DFT results

According to r2SCAN+rVV10, a tetragonal P4mm PbZr₀.₅Ti₀.₅O₃(001) ferroelectric capacitor with Pd(001) electrodes under short-circuit boundary conditions (16 cation planes thick, ending in (Zr,Ti)O2 below and PbO above, ordered alloy, fcc Pd strained to fit the film, single domain) (remark: not checked against measurements; sensitive to the k-mesh; sensitive to spin; an interface reacted) has a difference in average electron barrier height of the two interfaces (polarization up minus down) of 0.78 eV.

According to RPBE on r2SCAN+rVV10 geometries, a tetragonal P4mm PbTiO₃(001) ferroelectric capacitor with Al(001) electrodes under short-circuit boundary conditions (16-cation-plane film, TiO₂-terminated at the bottom and PbO-terminated at the top, Al (fcc) strained to the film in-plane lattice, sharp interfaces, single domain) (remark: not checked against measurements; carriers spilled into the film in r2SCAN+rVV10, so barriers and fields reflect a pinned band edge, not the interface; an electrode reconstructed; sensitive to the k-mesh) has a difference in average electron barrier height of the two interfaces (polarization up minus down) of 0.19 eV.